Computed values

A neutral H interstitial in Ga3BNAs3 [P1] (32-atom cell, from the pure elements) was studied in HSE06 (remark: doubtful: it includes the strain energy of another functional's geometry), where its formation energy equals -0.07 eV.
Neutral V$_{W}$ (next to 10 Si) in W$_{3}$Mo$_{2}$GeSi$_{9}$ [Fmm2] (45-atom cell, from the pure elements) was studied in PET-OMat-S (machine-learned potential), where its formation energy equals 3.47 eV.
Neutral Al$_{i}$ in AgAl$_{7}$ [P4/mmm] (32-atom cell, Al-rich) was studied in r2SCAN-L (remark: doubtful: it includes the strain energy of another functional's geometry), where its formation energy equals 2.43 eV.
A neutral In-on-Bi antisite in InAuCuBi [P3m1] (36-atom cell, from the pure elements) was studied in vdW-DF3-opt1 (remark: doubtful: it includes the strain energy of another functional's geometry), where its formation energy equals -0.27 eV.
Neutral Ga$_{In}$ in ordered In$_{0.25}$Ga$_{0.75}$N [P$\bar{4}$m2] (32-atom cell, from the pure elements) was studied in r²SCAN, where its formation energy equals -1.19 eV.
Within r²SCAN, a neutral Ti interstitial in Rb2LiTiCl6 [P-3m1] (30-atom cell, from the pure elements) is found to have a formation energy of 1.32 eV.
Within MACE-MPA-0 (machine-learned potential), neutral V$_{Co}$ in ScCoPdAl [F$\bar{4}$3m] (32-atom cell, from the pure elements) is found to have a formation energy of 0.50 eV.
Within HSE06, neutral C$_{i}$ in Ni$_{3}$Zn$_{4}$ [P6$_{3}$/m] (28-atom cell, Ni-rich) (remark: doubtful: it includes the strain energy of another functional's geometry) is found to have a formation energy of 2.21 eV.
Neutral V$_{Sb}$ in Bi$_{2}$Sb$_{2}$Se$_{3}$Te$_{3}$ [C2/m] (30-atom cell, from the pure elements) was studied in PBEsol+D3(BJ) (remark: doubtful: it includes the strain energy of another functional's geometry), where its formation energy equals 2.75 eV.
A neutral H interstitial in WSTe [P-6m2] (24-atom cell, from the pure elements) was studied in r2SCAN+D3(BJ), where its formation energy equals 0.37 eV.
Within rVV10, neutral V$_{Se}$ (site 7 of 7) in WMo$_{3}$Se$_{7}$Te [Pm] (24-atom cell, from the pure elements) is found to have a formation energy of 2.81 eV.
Within r²SCAN, neutral V$_{Ag}$ (site 3 of 5) in Ag$_{12}$InSn$_{3}$ [P4/mmm] (32-atom cell, from the pure elements) is found to have a formation energy of 0.57 eV.
Within PBEsol, neutral V$_{Se}$ in Pb$_{7}$S$_{5}$Se$_{2}$ [I4/mmm] (28-atom cell, from the pure elements) is found to have a formation energy of 1.95 eV.
Within r²SCAN, neutral V$_{O}$ in Sc$_{2}$NO [R$\bar{3}$m] (28-atom cell, from the pure elements) is found to have a formation energy of 6.64 eV.
Within LDA, neutral V$_{Se}$ (site 4 of 6) in BiSb$_{5}$Se$_{6}$Te$_{3}$ [P1] (30-atom cell, from the pure elements) (remark: doubtful: it includes the strain energy of another functional's geometry) is found to have a formation energy of 1.51 eV.
Within r2SCAN+rVV10, neutral H$_{i}$ in BaCoO$_{2}$ [P3$_{1}$21] (36-atom cell, from the pure elements) (remark: doubtful: it includes the strain energy of another functional's geometry) is found to have a formation energy of -0.10 eV.